Calculated properties

Within r²SCAN + spin-orbit coupling, valence-band holes in tetragonal BaGaAlSe<sub>4</sub> (P4/nbm) is found to have a peak relaxation-time-normalized power factor at 300 K with S at least 100 μV K⁻¹ in absolute value of 9.6 ×10¹⁰ W/(m K² s).

Within r²SCAN + spin-orbit coupling, conduction electrons in hexagonal Ge<sub>2</sub>Sb<sub>2</sub>Te<sub>5</sub> (P-3m1) (remark: The undoped crystal's own electrons and holes change the coefficient by 10 μV/K or more up to 10¹⁹ per cm³ at 300 K, up to 10²⁰ at 600 K and up to 10²¹ at 900 K, and the second set's often at heavier doping and lower temperature too. Those values, of which some even have their sign reversed, hang on the gap, and on giving electrons and holes the same relaxation time. r2SCAN usually makes a gap too narrow) is found to have a (PF/τ)_max (600 K) of 43 ×10¹⁰ W/(m K² s) and a (PF/τ)_max (900 K) of 56 ×10¹⁰ W/(m K² s).

Within r²SCAN + spin-orbit coupling, monoclinic Sr<sub>2</sub>CdUO<sub>6</sub> (P2<sub>1</sub>/c) is found to have an intrinsic S at T = 900 K (DOS scattering model) of 1092 μV/K.

Within r2SCAN meta-GGA, monoclinic Sr<sub>8</sub>PtIn<sub>2</sub> (C2/m) is found to have a principal EFG component V<sub>zz</sub> at the Pt site of -8.76 ×10²¹ V/m² and an asymmetry parameter of the electric field gradient at Pt of 0.84.

The 193Ir Mössbauer parameters of hexagonal Hf<sub>2</sub>Ti<sub>3</sub>Ir (P6<sub>3</sub>/mmc) was studied in r2SCAN meta-GGA, where its quadrupole splitting (QS) at the Ir site equals 4.20 mm/s, its principal EFG component V<sub>zz</sub> at the Ir site equals 27.3 ×10²¹ V/m² and its asymmetry parameter of the electric field gradient at Ir equals 0.00.

Ba3Mg2Ga4 (C2/m) was studied in r2SCAN meta-GGA, where its enthalpy of formation equals -0.37 eV atom⁻¹.

Within r2SCAN meta-GGA, monoclinic Ni<sub>2</sub>Ir (C2/m) is found to have a principal EFG component V<sub>zz</sub> at the Ir site of -2.70 ×10²¹ V/m², an asymmetry parameter of the electric field gradient at Ir of 0.47, an unsigned quadrupole coupling constant (QCC) of Ir of 53.3 MHz and a maximum iridium nuclear quadrupole resonance (NQR) frequency of 27.6 MHz.

ThPtAl4Ge2 (R-3m) was studied in r2SCAN meta-GGA, where its principal EFG component V<sub>zz</sub> at the Pt site equals 5.58 ×10²¹ V/m² and its asymmetry parameter of the electric field gradient at Pt equals 0.00.

Within r²SCAN+rVV10, triclinic CaAg<sub>2</sub>F<sub>6</sub> (P-1) is found to have a maximum spin moment within an atomic sphere of 0.55 μ_B.

Within r2SCAN meta-GGA, rhombohedral V<sub>3</sub>PtC (R-3m) is found to have a DOS(E<sub>F</sub>) of 0.35 per eV per atom.

Within HSE06 + spin-orbit coupling, holes in BaNiF6 (R-3m) is found to have a thermoelectric power (TEP) at 600 K with doping of 1e+18 per cubic centimetre of 769 μV/K, a thermoelectric power (TEP) at 600 K with doping of 1e+19 per cubic centimetre of 571 μV/K, a thermoelectric power (TEP) at 600 K with doping of 1e+20 per cubic centimetre of 374 μV/K and a thermoelectric power (TEP) at 600 K with doping of 1e+21 per cubic centimetre of 188 μV/K.

tetragonal ScV<sub>4</sub>Ru<sub>5</sub> (P4/mmm) was studied in r²SCAN + spin-orbit coupling, where its magnetic anisotropy constant K equals 0.074 MJ/m³ and its E<sub>MAE</sub> equals 0.016 meV per magnetic atom.